Calculated properties

Within DFT-LDA, Zr2TaCN in C2 is found to have a ΔEf of -1.18 eV per atom.
Within GGA-PBEsol, intermetallic TiRuNiZn in Pmmm, No. 47 is found to have a ΔEf of -0.45 eV per atom.
Pd2InAl in P4/mmm was studied in vdW-DF-cx, where its ΔEf equals -0.68 eV per atom.
Within vdW-DF3-opt1, ZnMg2CdSeTe3 in Amm2, No. 38 (remark: doubtful: it includes the strain energy of another functional's geometry) is found to have a ΔEf of -0.66 eV per atom.
Within PET-OMat-S (machine-learned potential), MgGeAsP in I212121, No. 24 is found to have a ΔEf of -0.29 eV per atom.
Within TM, tribarium silicate in P-43m, No. 215 is found to have a ΔEf of -2.93 eV per atom.
Within DFT-LDA, hafnium nickel silicide (HfNiSi) in P4/nmm, No. 129 is found to have a ΔEf of -0.93 eV per atom.
MgZn2O3 in P-3m1 was studied in MACE-MPA-0 (machine-learned potential), where its ΔEf equals -1.90 eV per atom.
Within DFT-LDA, AlGa2BSb4 in P3m1, No. 156 (remark: doubtful: it includes the strain energy of another functional's geometry) is found to have a ΔEf of 0.13 eV per atom.
Within HSE, intermetallic Ti5Pd in Cmmm, No. 65 is found to have a ΔEf of -0.16 eV per atom.
Within GGA-PBEsol, sodium gold oxide (Na3AuO) in Pm-3m, No. 221 is found to have a ΔEf of -0.76 eV per atom.
Within r²SCAN, RhBaSiO6 in P312, No. 149 is found to have a ΔEf of -1.94 eV per atom.
B3As2Bi in P3m1, No. 156 was studied in DFT-LDA, where its ΔEf equals 0.35 eV per atom.
magnesium cadmium zinc telluride (MgCdZn2Te4) in R3m, No. 160 was studied in GGA-PBEsol, where its ΔEf equals -0.48 eV per atom.
yttrium lutetium gallium boride (Y3LuGa2B2) in Cm, No. 8 was studied in r²SCAN, where its ΔEf equals -0.42 eV per atom.
lead cadmium telluride (PbCdTe2) in Pmc21, No. 26 was studied in optB88-vdW (remark: doubtful: it includes the strain energy of another functional's geometry), where its ΔEf equals -0.28 eV per atom.